Computed values

Formula, Space group, Case, Method, Remark, Result
MgAl2O4, "Fd-3m, cubic", "spinel lattice, [1-10] shear in the (111) plane, with all other stresses relaxed", DFT-r2SCAN, -, lowest Christoffel eigenvalue ρv² over all propagation directions at 24.5% shear strain 25.1 GPa
Cu3Sn, "Pmmn, orthorhombic", "D0a, cell axes b < c < a, [001] uniaxial tensile loading, transverse and shear stresses relaxed", DFT-r2SCAN, -, minimum acoustic wave modulus ρv_min² (15% strain in tension) 14.5 GPa
BN, "P6_3mc, hexagonal", "wurtzite-type, stretched along [2-1-10] with transverse and shear stresses relaxed to zero", DFT-r2SCAN, -, minimum acoustic wave modulus ρv_min² (10% strain in tension) 260.5 GPa; minimum acoustic wave modulus ρv_min² (15% strain in tension) 70.2 GPa
Mo2C, "Pbcn, orthorhombic", "ζ-Fe2N prototype, lattice axes ordered a < c < b, tensile loading along [010], transverse and shear stresses relaxed", DFT-r2SCAN, past the first instability in r2SCAN, minimum acoustic wave modulus ρv_min² (12.5% strain in tension) 66.6 GPa; minimum acoustic wave modulus ρv_min² (15% strain in tension) 34.0 GPa
TaAl3, "I4/mmm, tetragonal", "D0₂₂, shear (110)/[1-11], all other stress components relaxed", DFT-r2SCAN, past the first instability in r2SCAN, lowest Christoffel eigenvalue ρv² over all propagation directions at 21% shear strain -7.6 GPa
TiB2, "P6/mmm, hexagonal", "AlB2 structure, under uniaxial tensile stress along [0001]", DFT-r2SCAN, -, minimum acoustic wave modulus ρv_min² (17.5% strain in tension) 99.9 GPa; minimum acoustic wave modulus ρv_min² (25% strain in tension) 60.4 GPa
CaO, "Fm-3m, cubic", "tensile axis ∥ [110], all other σij = 0", DFT-r2SCAN, past the first instability in r2SCAN, minimum acoustic wave modulus ρv_min² (17.5% strain in tension) 7.2 GPa; minimum acoustic wave modulus ρv_min² (20% strain in tension) 0.0 GPa; minimum acoustic wave modulus ρv_min² (22.5% strain in tension) -6.0 GPa
Rh, "Fm-3m, cubic", "tensile axis ∥ [211], all other σij = 0", DFT-r2SCAN, "run without spin, though a magnetic state lies lower at the highest stress; past the first instability in r2SCAN", minimum acoustic wave modulus ρv_min² (10% strain in tension) 27.8 GPa; minimum acoustic wave modulus ρv_min² (12.5% strain in tension) 1.9 GPa